Task: estimate the DFT-PBE result for intermetallic Fe3Co2Ni (P4/mmm, no. 123).
Answer: cell parameter a 2.873 Å, unit cell dimension c 8.365 Å, D_calc 8.276 g/cm^3, ⟨dNN⟩ 2.458 Å and shortest interatomic distance d_min 2.452 Å

Task: estimate the DFT-PBE result for NaBiSeTe (R3m, no. 160).
Answer: cell parameter a 4.362 Å, unit cell dimension c 22.20 Å, D_calc 5.972 g/cm^3, ⟨dNN⟩ 3.050 Å and shortest interatomic distance d_min 3.015 Å

Task: estimate the DFT-PBEsol result for the point defect Zn_Ag in gold silver antimonide (AuAgSb) (P4/nmm, no. 129) (1/8 substitution).
Answer: cell parameter a 4.385 Å, unit cell dimension c 6.430 Å, average distance from the impurity site to the 9 nearest atoms 2.917 Å and change in average atomic volume -0.138 %

Task: estimate the DFT (r2SCAN) result for CSi3 (P3m1).
Answer: cell parameter a 3.403 Å and unit cell dimension c 5.866 Å

Task: estimate the DFT-PBEsol result for Zn2AsI (P3m1, no. 156).
Answer: cell parameter a 4.155 Å, unit cell dimension c 7.184 Å, D_calc 5.143 g/cm^3, ⟨dNN⟩ 2.472 Å and shortest interatomic distance d_min 2.347 Å

Q: What does DFT-PBE give for indium gallium sulfide (InGaS3) (R32, no. 155)?
A: The cell parameter a is 6.450 Å, the unit cell dimension c is 17.30 Å, the D_calc is 4.487 g/cm^3, the ⟨dNN⟩ is 2.511 Å and the shortest interatomic distance d_min is 2.462 Å.

Task: estimate the PBE+D3(BJ) result for ordered W0.5Mo0.5STe (Pm, no. 6).
Answer: cell parameter a 6.137 Å, lattice parameter b 3.253 Å, unit cell dimension c 12.99 Å and lattice parameter β (conventional cell) 100.7 °

Task: estimate the DFT-PBE result for ordered Ta1.5Nb0.5O5 (Amm2, no. 38).
Answer: cell parameter a 7.195 Å, lattice parameter b 7.211 Å, unit cell dimension c 9.531 Å, D_calc 5.344 g/cm^3, ⟨dNN⟩ 1.876 Å and average distance between Ta and its 5 nearest neighbours 1.937 Å